| formula | functional | result |
|---|---|---|
| B substituting for Si in plane 3 (site 2, 4 Si neighbors) at the a-Ti0.50Si0.50/Si interface, sample 26 | r2SCAN (VASP, relaxed) | segregation energy from the bulk -0.786 eV; shift of the electron barrier 0.314 eV; volume added by the dopant -11.8 Å³ |
| S-doped Mo Σ7(123) GB (tight substitutional site, 2× cell) | PET-MAD (a learned potential) | segregation energy per defect -1.64 eV; excess volume 0.512 Å |
| S-doped Cu Σ9(221) GB (tight substitutional site, 2× cell) | PET-MAD (a learned potential) | segregation energy per defect 0.149 eV; excess volume 0.583 Å |
| rubidium diffusion via Si⁰–Si²⁺–O in Si(001)/SiO2 interface model A (entry 12, d(Si–Si) = 2.33 Å, ∠Si–O–Si = 138°) | PET-MAD (a learned potential) | formation energy relative to the atom in crystalline Si -4.45 eV; migration barrier 0.0205 eV |
| sulfur atom replacing silicon at film site 8, with 5 titanium and 3 silicon neighbours, in wide sample 9 of an amorphous Ti0.50Si0.50 contact to silicon | a tunnelling model on HSE06 with spin–orbit coupling | log10 of the contact resistivity in Ω cm² -8.98 |
| Ga hopping along Ge(for Si²⁺)-O-Si²⁺ at a Si(001)/SiO2 interface, model B (across 13: Si-O-Si 143°) | PET-MAD (a learned potential) | energy change in the hop 0.837 eV; migration barrier 1.11 eV |
| Se hopping along Si⁴⁺-N(for O)-Ge(for Si⁴⁺) in amorphous SiO2, model B (across 2: Si-O-Si 117°) | hybrid DFT (HSE06) | energy change in the hop -0.476 eV; migration barrier 0.323 eV |
| Σ17(410) boundary in cobalt (second structure) decorated with one sulfur atom in cavity 1 and one boron atom in cavity 2 | PET-OMATPES (a learned potential) | segregation energy per defect -1.54 eV; boundary energy -0.219 J/m²; excess volume 0.915 Å |
| Σ19(116) grain boundary in Mo with O in hole 1 and O in hole 2 and O for its tight atom | PET-MAD (a learned potential) | segregation energy per defect -2.34 eV; excess volume 0.777 Å |
| Sb for Si in plane 3 (site 4, with 4 Si as neighbours) at a contact of amorphous Ti0.50Si0.50 on Si, sample 14 | HSE06 with spin–orbit coupling | segregation energy from the bulk -0.753 eV; shift of the electron barrier -0.114 eV |
| Si hopping along Si²⁺-O-Si³⁺ at a Si(001)/SiO2 interface, model A (across 18: Si-O-Si 144°) at -2.5% strain | PET-MAD (a learned potential) | energy change in the hop 0.985 eV; migration barrier 1.00 eV |
| germanium diffusion via O–Si⁴⁺–O around site 20 in the +3.0%-strained SiO2/Si(110) interface model D (∠Si–O–Si = 140° and 144°) | PET-MAD (a learned potential) | energy change in the hop -0.921 eV; migration barrier 1.38 eV |
| +8%-strained osmium (0001) surface with adsorbed O atoms | HSE06 (VASP) | O adsorption energy at 1/4 ML -3.01 eV; O adsorption energy from 1/4 to 1/2 ML -1.97 eV; O adsorption energy from 1/2 to 1 ML -0.898 eV; change in work function at 1/4 ML 0.19 eV |
| Cu Σ3(111) GB with interstitial O at site 1 | PET-MAD (a learned potential) | segregation energy per defect -0.3 eV; boundary energy -0.842 J/m²; excess volume 0.707 Å |
| O2 on Ru(0001), with oxygen at 3/8 ML, away from the pair | PET-MAD (a learned potential) | O2 dissociation barrier 0.00 eV; O2 dissociative adsorption energy -6.09 eV |